wurtzite TeZn in P63mc, no. 186, +1.12% shear strain between [0001] and [1-100]; BEEF-vdW; E_strain: 0.208 meV atom⁻¹; stress in shear: 0.196 GPa
GaInSTe2 in Cc, no. 9; evGW@r2SCAN; calculated energy band gap: 2.60 eV
CdTe5Zn4 in Imm2, no. 44; r²SCAN; mh* (harmonic average over directions): 0.271 m_e
AgBaBiSr in F-43m, no. 216, +1.5% biaxial strain in the (111) plane; PET-OMAD-S (machine-learned potential); lowest zone-center optical phonon frequency (negative if imaginary): 45.00 cm⁻¹
BiAlF6 in R-3; vdW-DF3-opt2 (remark: doubtful: it relaxed to a cell whose proportions differ from the given one's by over 8%); lowest zone-center optical phonon frequency (negative if imaginary): 113.8 cm⁻¹
Ga4HgSb4Te in R3m, no. 160; HISS; calculated minimum vertical band gap: 0.919 eV
Ag2CuSbTe4 in I-42m, no. 121; PBEsol; lowest zone-center optical phonon frequency (negative if imaginary): 37.28 cm⁻¹
Ga4Sb2SnTe in I-42m, no. 121, at 8 GPa; PBEsol; volume: 25.6 Å³ per atom
Ni2B in I4/mcm, +2% biaxial strain in the (001) plane; r²SCAN; unit cell dimension a: 5.026 Å; lattice parameter c: 4.138 Å; mass density: 8.146 g/cm3; mean nearest-neighbour (NN) spacing: 2.115 Å; shortest B–neighbor distance in the first coordination shell: 2.069 Å; longest B bond length in the first coordination shell: 2.138 Å; vs measured: unstrained Ni2B (CuAl2 type (C16), I4/mcm): a = 4.98, c = 4.24 Å; unstrained Ni2B (I4/mcm): density = 7.9 g/cm³ (298 K)
Al2GaIn3P6 in P3m1, no. 156; TASK; electron band mass: 0.20 m_e
Ag2S3Ti in Cc, no. 9; PBEsol (remark: doubtful); electron band mass: 1.08 m_e
Ag2Al2SSe3 in C2, no. 5; r²SCAN; volume: 23.6 Å³ per atom
NbTiVW in F-43m, no. 216, at 6 GPa; r2SCAN+D3(BJ); volume: 15.2 Å³ per atom
Co2PbGe2 in P-3m1; HISS; density of states within about 0.2 eV of the Fermi energy: 0.374 states/eV per atom
Ca2LaLu in P4mm, no. 99; PBEsol; volume: 35.4 Å³ per atom
Cl4Cs2F2Se in I4/mmm, no. 139; r2SCAN+SOC; calculated energy band gap: 2.76 eV
P2STe2 in R-3m, no. 166; vdW-DF-cx; mh* (harmonic average over directions): 0.259 m_e
HfZrTa2Si2 in I4mm; HSE06; ΔHf: -0.78 eV per atom
AlB4N5 in I-4m2; r²SCAN; unit cell dimension a: 2.646 Å; lattice parameter c: 19.16 Å; mass density: 3.472 g/cm3; mean nearest-neighbour (NN) spacing: 1.614 Å; shortest N–neighbor distance in the first coordination shell: 1.590 Å; longest N bond length in the first coordination shell: 1.598 Å
LuSbTeY in C2/m, no. 12; PBEsol; calculated energy band gap: 0.00 eV
MgTe2Zn in Pmc21, no. 26, +2.4% biaxial strain in the (100) plane; CHGNet 0.3.0 (machine-learned potential); E_strain: 4.929 meV atom⁻¹; mean biaxial stress (tension positive): 1.001 GPa
IrMo5 in Cmmm, no. 65; PBEsol; θD from the mean sound velocity: 384.6 K
Zr2Si3C4Ge in I-4m2; PBEsol+SOC; calculated energy band gap: 0.00 eV
HfO4Zr in Pmmn, no. 59, +0.75% shear strain between [010] and [100]; PBEsol; mean nearest-neighbour (NN) spacing: 2.067 Å; shortest Hf–neighbor distance in the first coordination shell: 2.064 Å; longest Hf bond length in the first coordination shell: 2.065 Å
GeSiSn8 in I-4, no. 82; r²SCAN; volume: 32.2 Å³ per atom
Br6CdCsY in P312, no. 149; PET-OMAD-S+D3(BJ) (machine-learned potential) (remark: doubtful: it relaxed to a cell whose proportions differ from the given one's by over 8%; without LO-TO splitting); top zone-centre optical mode: 208 cm⁻¹
AlGa2PSb2 in I-4m2, no. 119, on the lattice of Ga2AlPAs2; HSE06; calculated energy band gap: 1.04 eV
BiBr2I4Na2Tl in P1, no. 1; PBEsol; calculated energy band gap: 2.25 eV
Cs2H2SSe in Pm, no. 6; optB88-vdW (remark: doubtful: it relaxed to a cell whose proportions differ from the given one's by over 8%); mh* (harmonic average over directions): 0.894 m_e
h-BN, +3% shear strain between [11-20] and [1-100]; rVV10; calculated energy band gap: 4.06 eV; vs measured: unstrained BN (h-BN, P63/mmc): band gap = 5.9 eV (approximate)
delafossite AgInO2, +1.6% biaxial strain in the (11-20) plane; r²SCAN; E_strain: 5.971 meV atom⁻¹; mean biaxial stress (tension positive): 4.106 GPa
YScPt4Zn6 in Immm; r²SCAN; ΔHf: -0.76 eV per atom